Simulation summary

Hf(NEtMe)4 adsorbed on bare In0.5Ga0.5As(110), molecular adsorption, coverage 0.51 nm⁻² | r²SCAN+rVV10 (remark: the alloy is an ordered stand-in) | surface deformation energy 0.70 eV | ΔE_def of the adsorbate 1.76 eV | interaction energy of the deformed adsorbate and surface -4.29 eV | Ec^nl contribution to E_ads -1.01 eV